Compound & Space group & Functional & Result \\
\hline
cubic Ba4SiP4 & P-43n, No. 218 & r2SCAN+rVV10 & average net Bader charge per Ba atom 1.34 e; average net Bader charge per Si atom 1.67 e; average net Bader charge per P atom -1.76 e \\
monoclinic Ga2ZnTe2S2 & C2, No. 5 & r2SCAN+rVV10 & formation energy -0.62 eV per atom \\
tetragonal La-Rh-Cu compound LaRh2Cu4 & I4/mmm, No. 139 & DFT (r2SCAN) & L* 79; redness (a*) 2; yellowness (b*) 5; C*ab 5 \\
TiTa3(PO4)6 & P1 & hybrid DFT (HSE06) & size of the largest magnetic moment inside any titanium atomic sphere 0.72 μ_B \\
MnPtTe4 & C2/m & r2SCAN+rVV10 & density of states at the Fermi level 0.32 per eV per atom \\
tetragonal BeBaAsH & P4/nmm, No. 129 & r2SCAN shifted to the HSE06 gap & calculated absorption onset energy minus bandgap 0.35 eV; direct-transition absorption onset at α = 10 × 10⁴ cm⁻¹ 2.91 eV; α at 589 nm (direct transitions only) 2.1 per μm; ideal solar cell efficiency η (thickness L = 0.5 μm, direct absorption) 22.0 % \\
tetragonal Ni-Pt-Ag compound NiPtAg2 & P4mm, No. 99 & DFT (r2SCAN) & magnitude of ms(Ni) with SOC 0.85 μ_B; magnitude of ms(Pt) with SOC 0.22 μ_B \\
SrNiZn3 & Pm-3m & DFT (r2SCAN) & Sr 4d projected DOS at the Fermi level (states/eV per Sr atom) 0.60; Ni 3d projected DOS at the Fermi level (states/eV per Ni atom) 0.37; Zn 3d projected DOS at the Fermi level (states/eV per Zn atom) 0.004 \\
monoclinic Tl2Ge2S5 & C2/c, No. 15 & r2SCAN+rVV10 & formation energy -0.48 eV per atom \\
La2Ni4GaSb3 & P-4m2 & DFT (r2SCAN) & R(450 nm) 39 %; R(550 nm) 46 %; R(633 nm) 45 %; R(650 nm) 44 % \\
Pd7Pt2 & P-31m & DFT (r2SCAN) & formation energy -0.02 eV per atom \\
colusite CrCu13Ge3S16 & - & hybrid DFT (HSE06) & calculated bandgap 0.00 eV \\
Be2(BO3)Br & R-3c & hybrid DFT (HSE06) & calculated bandgap 6.28 eV \\
monoclinic Pt-Cu-Au compound PtCu2Au8 & C2/m, No. 12 & DFT (r2SCAN) & σ_abs/V for a small spherical nanoparticle in water at λ = 400–700 nm 25 μm²/μm³; σ_abs/V for a small spherical nanoparticle in water at λ = 700–1350 nm 4.1 μm²/μm³ \\
orthorhombic yttrium manganese selenide (YMn2Se4) & Cmcm, No. 63 & DFT (r2SCAN) & Y 4d projected DOS at the Fermi level (states/eV per Y atom) 0.10; Mn 3d projected DOS at the Fermi level (states/eV per Mn atom) 0.24; Se 4p projected DOS at the Fermi level (states/eV per Se atom) 0.34 \\
KLiPu2Te4 & Cmcm & r2SCAN+rVV10 & V/N 33.5 Å3/atom \\